First-principles data

HfGeO$_{4}$ (space group P-4m2, tetragonal) was studied in GW (G0W0@PBE), where its computed E$_{g}$ (direct) equals 1.990 eV.
Within PBEsol, NiCuAl$_{3}$ (space group P3m1, trigonal) (under 5 GPa pressure) is found to have an a-axis lattice constant of 4.012 Å, a unit-cell parameter c of 4.832 Å, a density ρ of 5.010 g/cm³, an average nearest-neighbor distance ⟨d$_{NN}$⟩ of 2.398 Å, a shortest center-to-vertex distance in the Ni coordination polyhedron of 2.378 Å and a maximum first-shell Ni–neighbour separation r$_{max}$ of 2.712 Å.
CsKF$_{2}$ (space group R-3m, rhombohedral) was studied in revPBE (remark: doubtful), where its harmonic mean of the directional hole effective masses equals 2.886 mₑ.
TiSi (space group Cmmm, orthorhombic) (biaxial ε$_{∥}$ = +0.75%, (001) plane) was studied in PBEsol, where its softest optical mode frequency at q = 0 (negative if unstable) equals 147.5 cm⁻¹.
NiMn2Zn (space group P4/mmm) was studied in revPBE, where its magnetization M equals 1.9 μ_B/atom.
CoNiAl$_{4}$ (space group P4/nmm, tetragonal) was studied in MACE-MPA-0 (machine-learned potential), where its formation enthalpy equals -0.4 eV/atom.
Within r²SCAN, Ga$_{3}$AlSe$_{6}$ (space group Cm, monoclinic) (remark: doubtful: it includes the strain energy of another functional's geometry) is found to have a formation enthalpy of -0.7 eV/atom.
Within LDA, orthorhombic perovskite BaPbO$_{3}$ (+1% [100] uniaxial strain) (remark: doubtful: the gap is so narrow that the bands may be inverted) is found to have a CBM effective mass of 0.73 mₑ.
Within PBE0, TiGe2O6 (space group C222) is found to have a computed band gap of 6.7 eV.
VNiSi$_{4}$ (space group R-3m, rhombohedral) was studied in PBE, where its density of states within about 0.2 eV of the Fermi energy equals 0.556 states/eV per atom.
ZrTiO$_{4}$ (space group Cm, monoclinic) (biaxial ε$_{∥}$ = -1.2%, (010) plane) was studied in PBEsol, where its a-axis lattice constant equals 12.54 Å, its unit-cell parameter b equals 3.895 Å, its unit-cell parameter c equals 6.703 Å, its density ρ equals 4.306 g/cm³, its average nearest-neighbor distance ⟨d$_{NN}$⟩ equals 1.902 Å and its shortest center-to-vertex distance in the Ti coordination polyhedron equals 1.764 Å. In the lab, unstrained ZrTiO4 (orthorhombic, Pbcn) shows a density of 5.15 g/cm³ (theoretical density from unit cell).
Ba2ZrTiO6 (space group Fm-3m) was studied in LAK (remark: doubtful: it includes the strain energy of another functional's geometry), where its formation enthalpy equals -3.5 eV/atom.